formula	space group	system	theory	remark	result
IrRuMgGe	F-43m, #216	-	SevenNet-l3i5 (machine-learned potential)	without LO-TO splitting	highest zone-center phonon frequency 266 cm-1
In4P2AsSb	Cm	neutral Cu interstitial, 32-atom cell	r2SCAN	-	largest shift of a host atom 0.167 Å